r²SCAN predicts that ScRu3B4 in Cmcm has a R(450 nm) of 49 %, a R(550 nm) of 51 %, a R(633 nm) of 52 % and a R(650 nm) of 52 %.
r²SCAN predicts that CaIrF6·2H2O in P21/c has a mean combined spin moment of each Ir atom and the polarization it induces of 1 μ_B.
r²SCAN predicts that lanthanum fluoride molybdate in C2/m has a size of the Mo NMR quadrupolar coupling C_Q of 3.68 MHz, a highest NQR transition frequency for Mo of 1.07 MHz, a fluorine electric field gradient (V_zz) of 1.87 ×10²¹ V/m² and an asymmetry parameter η of the F EFG tensor of 0.91.
r2SCAN+rVV10 predicts that CoPt2Se6 in C2/m has a R(450 nm) of 45 %, a R(550 nm) of 44 %, a R(633 nm) of 42 % and a R(650 nm) of 41 %.
r²SCAN gives Mg3(OH)2F4 in Pnnm a cell volume per atom of 9 Å3/atom.
r²SCAN gives Ba2Mg6ZnGa in R-3m a closest Mg–Zn contact distance of 2.63 Å, a closest Mg–Ga contact distance of 2.79 Å and a closest Ba–Mg contact distance of 3.73 Å.
r²SCAN predicts that NiH in Fm-3m has a mean Bader basin volume V_Bader of Ni of 9.5 Å3 and a mean Bader basin volume V_Bader of H of 3.0 Å3.
r²SCAN gives Ba11Sr4 in P42/mnm a magnetization M of 0.0 Bohr magnetons per atom.
r²SCAN predicts that Cu6AuGe in P-6m2 has a mean Bader charge on copper atoms of 0.12 e, a mean Bader charge on gold atoms of -0.60 e and a mean Bader charge on germanium atoms of -0.09 e.
r²SCAN predicts that La2Ir3PdAs4 in P-4m2 has a R(450 nm) of 41 %, a R(550 nm) of 38 %, a R(633 nm) of 41 % and a R(650 nm) of 43 %.
r2SCAN+U predicts that olivine lithium manganese arsenate has an occupation n_3d per Mn atom of 5.2, a manganese 3d band centre (filled states only, valence band top at zero) of -2.05 eV, an occupation n_4s per As atom of 0.5, an arsenic 4s band centre (filled states only, valence band top at zero) of -9.46 eV, an occupation n_4p per As atom of 1.2 and an arsenic 4p band centre (filled states only, valence band top at zero) of -5.97 eV.
r²SCAN gives Ba4InNbO8 in Cmmm a hole mass along the a-axis of 1.7 m_e, a c-axis hole effective mass of 2.5 m_e and a b-axis hole effective mass of 3.2 m_e.
r²SCAN gives Ba2PdGa3 in Pmm2 a mean Bader charge on barium atoms of 1.23 e, a mean Bader charge on palladium atoms of -0.99 e and a mean Bader charge on gallium atoms of -0.49 e.
r2SCAN+rVV10 gives C16H36Ag2N8O8 in P-1 an electron effective mass parallel to the layers of 1.3 m_e, an electron DOS mass m_de of 1.2 m_e, an effective density of states in the conduction band at 300 K of 3.3e+19 cm^-3, a splitting between the lowest and second-lowest conduction bands of 0.51 eV, a m_h* of 12 m_e and an effective mass of holes within the layers of 8.2 m_e.
r2SCAN+U shifted to the HSE06 gap gives mcconnellite (cuprous chromite) an energy at which direct absorption first reaches 1 per micrometre of 3.69 eV, a calculated excess of the optical onset over the energy gap of 0.43 eV, an energy at which direct absorption first reaches 10 per micrometre of 3.88 eV, a direct absorption coefficient at 589 nm of 0.00 per μm and a theoretical maximum power conversion efficiency of a 0.5 μm thick solar cell from direct absorption of 0.7 %.
r²SCAN predicts that Zr2Rh5Pt in Pbam has a ΔE_f of -0.8 eV atom⁻¹.
r²SCAN gives BaAlNbO5 in C2/c (remark: elastically unstable) a density ρ of 4.96 g cm⁻³.
r2SCAN+U predicts that RbEuPO4 in Pnma has a mean combined spin moment of each Eu atom and the polarization it induces of 6.99 μ_B.
r²SCAN gives Y2B3C2 in Cmmm a shear modulus of elasticity of 62.1 GPa, a Young's modulus (Y) of 164 GPa, a Poisson's ratio σ of 0.32, a density ρ of 4.59 g cm⁻³, a bulk modulus of elasticity of 152 GPa and a universal anisotropic index of 19.
r2SCAN+rVV10 predicts that C10H13CuN3O7 in P-1 has a mean Bader charge on nitrogen atoms of -1.32 e, a mean Bader charge on hydrogen atoms of 0.39 e, a mean Bader charge on copper atoms of 1.20 e, a mean Bader charge on carbon atoms of 0.64 e and a mean Bader charge on oxygen atoms of -1.25 e.
r²SCAN predicts that ordered Ba0.5Sr0.5InSn in P63/mmc has a hyperbolic spectral bandwidth Δ(ħω) of 0.00 eV and a mean imaginary part of the interband dielectric function from 800 to 2500 nm of 18.
r²SCAN gives UFe8Al4 in I4/mmm an aluminum electric field gradient (V_zz) of 1.32 ×10²¹ V/m², an asymmetry parameter η of the Al EFG tensor of 0.63, a size of the Al NMR quadrupolar coupling C_Q of 4.68 MHz and a highest NQR transition frequency for Al of 1.32 MHz.
r2SCAN+U predicts that Rb2CrU3O12 in R-3m has a m_e* of 7.00 m_e.
r2SCAN+SOC gives Cs3GeCl7 in P4/mbm a hole-band spin splitting of 0.00 meV, a spin-splitting parameter α of the valence band of 0.00 eV Å, a SOC-induced conduction-band spin splitting of 0.00 meV and a spin-splitting parameter α of the conduction band of 0.00 eV Å.